Calculated properties

Compound & Space group & System & Theory & Result \\
\hline
Na$_2$TaH$_6$ & No. 189 & - & r2SCAN & G 30 GPa; modulus of elasticity in tension 76 GPa \\
BiSb$_3$Te$_6$ & No. 166 & temperature: 600, bands: hse06, carriers: holes, doping: 19 & strained cells' stresses (r2SCAN+rVV10) & longitudinal modulus M passed to AMSET 57 GPa \\
Ni$_2$AlSi$_3$ & No. 160 & - & r2SCAN & atomic volume 13.2 Å³ per atom \\
Sn2SbSe & P4/mmm & - & r2SCAN & atomic volume 28.0 Å³ per atom \\
K$_2$LiCoH$_6$ & No. 166 & - & r2SCAN+rVV10 & magnetization M 0.00 μB per atom \\
Hf3ZrTa4Nb8 & Pm-3m & - & PBEsol & G 36 GPa; modulus of elasticity in tension 101 GPa \\
δ-germanium disulphide (112) & No. 142 & - & r2SCAN+rVV10 & surface energy σ 0.51 J m-2 \\
BiCO$_3$ & No. 160 & - & HSE06 & calculated E$_{gap}$ 2.74 eV \\
LuMoO3 & Pnma & - & r2SCAN+U & magnetization M 0.00 μB per atom \\
Zn$_4$In$_2$As$_3$I$_5$ & No. 25 & - & DD-r2SCANH with spin-orbit coupling & calculated E$_{gap}$ 1.50 eV \\
Cs2Sn2Te5 & C2/c & (130) surface & r2SCAN+rVV10 & surface energy σ 0.21 J m-2 \\
BaCu$_2$O$_4$ & No. 69 & temperature: 300 & r2SCAN+U & c-axis lattice thermal conductivity at room temperature from the Boltzmann transport equation with r2SCAN+U 6.06 W/m·K \\